Calculated properties

At the r2SCAN+rVV10 level, the etch step *InF + *O + HF(g) + HF(g) → *InF-F + *O-H + HF(g) (HF splitting its H-F bond over InF and O, with a second HF as the proton's relay) on fluorinated bixbyite In2O3(111), with 3.4 bridging F per nm² (at a site with one In that starts bonded to O at 2.15, O at 2.16, O at 2.20, O at 2.25, O at 2.27 and F at 2.28 Å, 1.78 nm² cell) shows a r(In–F) (newly formed bond, product) of 2.04 Å and a r(O–H) (newly formed bond, product) of 1.00 Å.